1. C (Fd-3m, no. 227), slip by 1/2[1-10] on the (111) plane, in the shuffle set, under 2% compressive biaxial strain in the plane: DFT (r2SCAN) (remark: not checked against measurements) unstable stacking fault energy γ_usf with relaxation only normal to the slip plane 9384 mJ/m², normalized displacement at the GSFE curve maximum, with atoms relaxed only normal to the fault plane 0.5, theoretical shear strength from the maximum slope of the γ-surface slip path, with relaxation only perpendicular to the slip plane 139.42 GPa
2. solid Ga(C3H9As)Cl3 (C3H9As has SMILES C[As](C)C), molecular crystal, space group P21/m, 2 formula units per primitive cell: rev-vdW-DF2 (remark: this method missed its lab check on differences between like compounds; melting and decomposition are ignored; this method overstates metal-organics' vapor pressures, on average over tenfold; this functional's sublimation energies depend on the pseudopotentials) log₁₀(P_sat/Pa) at 25 °C -3.4, log₁₀(P_sat/Pa) at 100 °C 0.6, log₁₀(P_sat/Pa) at 150 °C 2.4, log₁₀(P_sat/Pa) at 200 °C 3.8, sublimation temperature T_sub at a vapour pressure of 1 mmHg 415 K
3. gaseous RhF(CO)2⁻, doublet, anion of: dicarbonylfluororhodium: ωB97X-D3(BJ) net atomic charge of rhodium in the Hirshfeld scheme 0.07 e, net atomic charge of fluorine in the Hirshfeld scheme -0.50 e, minimum Hirshfeld charge on a single CO ligand -0.30 e, most positive Hirshfeld charge on a single CO ligand -0.27 e, Hirshfeld atomic spin population of rhodium 0.61, Hirshfeld atomic spin population of fluorine 0.06
4. gas-phase dissociation PhCOOH → C7H5O2 (SMILES [O]C(=O)c1ccccc1) + H, parent molecule: benzoic acid: r²SCAN-D4//ωB97X-D3(BJ) (remark: not checked against measurements) BDE at 0 K 4.25 eV
5. gaseous TiClI, name: chloroiodotitanium: ωB97M-V//ωB97X-D3(BJ) (remark: not checked against measurements; a ground state's spin is unsure; probably a little low, as the bonds to iodine come out too short) anion vertical electron detachment energy (VEDE) 1.59 eV
6. Au (Fm-3m, no. 225), vacancy-mediated Au self-diffusion jump, 2.92 Å jump with fractional vector 0, 0.5, 0.5: DFT (PBEsol) (remark: not checked against measurements) migration energy Em 0.67 eV
7. Si(001)-(2×1), bare except at the reaction site, reaction CH2* → CH* + H* (decomposition of an adsorbed fragment; the group's H moves to a surface Si atom that is bonded to its site) bridging neighbouring atoms of two dimers in one row (Si and Si), 2.36 nm² cell: transition-state theory on HSE06-D3(BJ)//r²SCAN+rVV10 (remark: r2SCAN+rVV10 missed its lab check on barriers; a state with two lone dangling bonds may have a lower, spin-polarized form) log10 k (k in s⁻¹) at 400 °C -2.6, log10 k (k in s⁻¹) at 600 °C 1.1, log10 k (k in s⁻¹) at 800 °C 3.4, log10 k (k in s⁻¹) at 1000 °C 5.0
8. cubic Al3Li (Pm-3m), Cl on the Al site: RPBE (remark: not checked against measurements; may not be converged with the cell's size) formation energy relative to the most stable Cl site in the extreme Al-rich limit, where a native defect has zero formation energy 0.00 eV, formation energy relative to the most stable Cl site in the extreme Li-rich limit, where a native defect has zero formation energy 0.00 eV, relative formation energy of Cl (most stable site = 0) at chemical potentials midway between the two limits 0.00 eV
9. bcc Nb(110) / bcc W(110) junction, listed from the bottom up, strained by up to 2.1%, close-packed rows parallel: DFT (r2SCAN) (remark: this method missed its lab check; an idealized interface) work of adhesion between bottom Nb and top W 6.06 J/m^2
10. amorphous InGaZnO4, Zn atom (with a share of the trapped electrons; neighbours O at 1.94, 2.14 and 2.19 Å; nearest metal In at 2.58 Å; 3.68 Å from the defect) at interstitial H (charge -1; as a hydroxyl; nearest metals Ga at 2.5 Å, Ga at 2.5 Å, Zn at 2.6 Å, Zn at 3.0 Å and In at 3.3 Å): LAK ΔSCF on r²SCAN geometries (remark: not checked against measurements; a learned potential made the glass; it may ionize in a larger cell; metals trap two of the electrons, and in HSE06 such forms are almost never as stable as charge +1; includes a lasting rearrangement of the glass; without the cell's charged background, about 0.2 eV higher per unit of positive charge) zinc 2p core-level binding energy minus its mean value in the film without defects -0.48 eV
11. ruthenium (0001) surface, bare before adsorption, with 7.9 × 10¹⁴ F atoms/cm² adsorbed, removal of one surface atom as RuF4(g), 0.76 nm² cell: rev-vdW-DF2//r²SCAN+rVV10 (remark: not checked against measurements; an upper bound) lowest removal energy found among the sites, with any ligands supplied by the surface 6.81 eV
12. transition state in the aqueous cleavage of the Ge-Ge bond of GeH(GeH3)2-GeH3 (a cluster model of germanium) by HF2⁻, 3 further explicit waters, etchant at 1 mol/L, direct path with no adduct; at this point: Ge-F forms, Ge-Ge breaks and H transfer: ωB97M-V/SMD//B3LYP-D4 Wiberg bond order (WBO) of the germanium–germanium bond to the leaving group 0.27, IAO net charge q(Ge) of the central atom 0.48 e, IAO atomic charge on the departing Ge atom -0.26 e, Wiberg bond index (WBI) for the incipient Ge–F bond 0.43
13. C out-diffusion at the stepped Ir(211) surface, 1.4 C atoms/nm², from its most stable site 2.15 to 4.3 Å deep to that up to 2.15 Å deep: RPBE + harmonic transition-state theory on rescaled rev-vdW-DF2 geometries and vibrations decimal logarithm of the rate constant k in reciprocal seconds at 200 °C -2.0, decimal logarithm of the rate constant k in reciprocal seconds at 300 °C 0.6, decimal logarithm of the rate constant k in reciprocal seconds at 400 °C 2.4
14. electron-impact fragmentation of IrS2 gas into the cation IrS⁺ and the atomic anion S⁻: CCSD(T)//ωB97X-D3(BJ) (remark: not checked against measurements; some of this molecule's thresholds have a large triples correction) thermodynamic energy threshold E_thr at 0 K 10.89 eV
15. the reaction Si3H8* + F* → SiH3SiH2SiH2* + HF* on Si-terminated tetragonal MoSi2(112): RPBE//rev-vdW-DF2 (remark: not checked against measurements) reaction energy for separately adsorbed reactants and products 0.78 eV
16. an isolated pair of neutral B and Ni atoms, lowest electronic state found, relative to the separate atoms: scalar-relativistic CCSD(T) (remark: not checked against measurements) pair potential V(r) at r = 0.35 Å 788.9 eV, pair potential V(r) at r = 0.4 Å 564.4 eV, pair potential V(r) at r = 0.45 Å 412.4 eV, pair potential V(r) at r = 0.5 Å 302.7 eV, pair potential V(r) at r = 0.6 Å 162.8 eV, pair potential V(r) at r = 0.7 Å 86.96 eV
17. Al (Fm-3m, no. 225), pair of substitutional copper (replacing aluminum) and interstitial hydrogen atoms, 108-site supercell, 1.80 Å apart, sharing no host neighbours, H beside 3 Al: PBEsol on rescaled r²SCAN geometries (remark: not checked against measurements; takes r2SCAN's k-mesh correction, which is too large for this functional) Eb (positive if bound) 0.070 eV
18. GaN, As_N, charge +1, spin 1/2, about C1 symmetry, nucleus: Ga with 4 N at 1.96 to 1.97 Å, 3.27 Å from the atom with the most spin: hybrid DFT (HSE06) (remark: the isotropic part lacks core polarization) isotropic hf interaction constant a of ⁶⁹Ga -18.3 MHz, axial hyperfine coupling constant b of ⁶⁹Ga (with A∥ = a + 2b) 1.13 MHz
19. second intermediate in the aqueous cleavage of the Si-O bond of SiF3-OSi(OH)3 (a cluster model of SiO2) by water (helped by H3PO4), 3 further explicit waters, etchant at 1 mol/L, associative path; at this point: adduct: B3LYP-D4/C-PCM d(Si–O) for the bond to the leaving group 1.700 angstrom
20. Cu (Fm-3m), interstitial H, most stable site, H next to 6 Cu: DFT (r2SCAN) Bader charge on H -0.28 e, V_Bader(H) 3.1 Å3
21. a single Mo adatom on W(110) with Mo in a quarter of its top layer: r²SCAN+rVV10 (remark: the added element's arrangement is assumed) shortest distance to an Mo atom at the transition state of the lowest-barrier hop 2.34 angstrom, height above the topmost atom of the clean surface at the saddle point of the lowest-barrier hop 1.84 angstrom, QTAIM (Bader) charge at the saddle point of the lowest-barrier hop -0.03 e, magnitude of the adatom's Hirshfeld spin moment at the transition state of the lowest-barrier hop 0.00 Bohr magnetons
22. H2O adsorbed on the hydroxylated bixbyite In2O3 (111) surface (3.4 bridging OH nm⁻²), coverage 0.56 per nm², intact: r²SCAN+rVV10 net atoms-in-molecules (Bader) charge on the adsorbate 0.01 e, vacuum level shift ΔE_vac due to adsorption -0.04 eV
23. cyclo[C(CH2)CHCHCHCH] adsorbed on Si-terminated PtSi(011) (axes b < a < c): RPBE//rev-vdW-DF2 (remark: the same calculation in rev-vdW-DF2 missed its lab check) E_ads (negative if bound) -1.64 eV, ΔE_form (ref. CH4(g) and H2(g)) 6.79 eV
24. amorphous Ta2O5 bearing 4.7 OH groups per square nanometer, surface Ta atom (bonded to 5 O; 3.6 Å below the surface's top heavy atom; one of 4 alike): PBEsol ΔSCF on r²SCAN+rVV10 geometries (remark: its lab check passed, but had no case like this; one small patch, and a learned potential made the glass; the surface is metastable, as it has a lower form; its calibration, in a metal, may not carry over; less sure for a transition metal in a compound) Ta 4f7/2 binding energy (referenced to the vacuum level, calibrated to one measured line) 30.37 eV
25. bare (100)-oriented TiN surface, ordered monolayer of the alkyne C14H26 (R-C≡CH → RCC* + ½ H2, R = dodecyl), 4.48 molecules per nm², 2 per cell: optB88-vdW on rev-vdW-DF2 geometries (remark: not checked against measurements; noisy by about 0.05 eV) φ (uncoated substrate) 3.19 eV
26. CH3CCH adsorbed on Rh(211): optB88-vdW//rev-vdW-DF2 (remark: the same calculation in rev-vdW-DF2 missed its lab check on binding energies) adsorption Gibbs free energy ΔG_ads(T, p) at T = 200 °C and p = 10 Pa, harmonic approximation -1.63 eV, adsorption Gibbs free energy ΔG_ads(T, p) at T = 300 °C and p = 10 Pa, harmonic approximation -1.36 eV, adsorption Gibbs free energy ΔG_ads(T, p) at T = 400 °C and p = 10 Pa, harmonic approximation -1.10 eV
27. the gas-phase dissociation GaH2(OtBu)⁺ → GaH(OtBu)⁺ + H: ωB97M-V//ωB97X-D3(BJ) (remark: not checked against measurements) ΔE of dissociation at 0 K 1.06 eV
28. aqueous conversion of [Hf(C3H6NO2)(OH)3(H2O)] (octahedral, singlet, ligand bound by 1 amine N and 1 carboxyl O) to [Hf(C3H7NO2)(OH)4(H2O)] (octahedral, singlet, ligand bound by 1 carboxyl O, protonated at amine N), balanced by liquid water; ligand, in any protonation state: β-alaninate: ωB97M-V/SMD//B3LYP-D4 with 12 explicit outer waters and a learned potential's vibrations (remark: not checked against measurements; unsure by about 10 kJ/mol) ΔG°(25 °C) 13.0 kJ/mol
29. amorphous SiO2 slab bearing 4.1 OH per square nanometer of surface, band of the rock of CH3 bonded to Si (the highest in wavenumber of 3 such; 3 modes per cell) at the reacting site after the step O-H* + SiMe3(OEt) → O-SiMe3* + EtOH, 1.5 nm² cell: rev-vdW-DF2 (remark: such values missed their lab check in r2SCAN+rVV10; one small patch, and a learned potential made the glass; the product may have lower forms) intensity-weighted harmonic frequency ΣI_iω_i/ΣI_i 846 cm-1
30. silicon nitride wet-etch step in which H2O cleaves the Si-N bond of the model cluster Si(OH)3-NH2 in aqueous solution, 3 further explicit waters, in pure water, associative path: r²SCAN-D4/SMD//B3LYP-D4 (remark: this method missed its lab check; the change with temperature is unreliable; ωB97M-V's Si-N barriers are far below those from measured etch rates) log10 k (Eyring, per bond, k in s⁻¹, 80 °C, pure water) 6.1, log10 k (Eyring, per bond, k in s⁻¹, 160 °C, pure water) 5.7
31. near-interface V_O, SiO2 on Si-strained Si0.75Ge0.25(001), 3.0 Å into the amorphous SiO2 from interface 2, at a site bonded to 2 Si: DFT (r2SCAN) (remark: one site in one model; shallow levels aren't counted) equilibrium defect charge state across the full band gap of Si0.75Ge0.25 0.00 e
32. amorphous InGaZnO_x (In/Ga/Zn molar ratio 1/1/2), 12 non-hydroxyl O atoms (those within 4 Å of the defect) at interstitial H (charge +1; as a hydroxyl; nearest metals Zn at 2.2 Å, Zn at 2.4 Å, Zn at 2.5 Å, Ga at 2.5 Å and In at 2.7 Å): DFT (r2SCAN) (remark: not checked against measurements; a learned potential made the glass; without the cell's charged background, about 0.2 eV higher per unit of positive charge) average initial-state O 1s core-level binding energy shift relative to the same atoms in the defect-free structure 0.19 eV